{"compound": "tetragonal TaRb2SBr5", "space_group": "I4mm", "method": "TASK", "remark": "doubtful", "CBM effective mass [mₑ]": 1.66}
{"compound": "hexagonal ZrMgSe2", "space_group": "P63/mmc", "method": "r2SCAN", "CBM effective mass [mₑ]": 0.59}
{"compound": "Zn4S2SeTe", "space_group": "I-4", "method": "v2-sregTM", "CBM effective mass [mₑ]": 0.15}
{"compound": "trigonal ZnMg5Se2Te4", "space_group": "P3m1", "method": "vdW-DF-C09", "CBM effective mass [mₑ]": 0.16}
{"compound": "tetragonal Al4InPSb4", "space_group": "I-4", "method": "PBEsol", "remark": "doubtful", "CBM effective mass [mₑ]": 0.31}
{"compound": "SrPbO3", "space_group": "R-3", "method": "PBEsol", "CBM effective mass [mₑ]": 0.35}
{"compound": "NaYBi2O6", "space_group": "R3", "method": "BLYP", "CBM effective mass [mₑ]": 0.63}
{"compound": "Ba2Ra4As3I3", "space_group": "P-1", "method": "r2SCAN", "remark": "doubtful", "CBM effective mass [mₑ]": 0.47}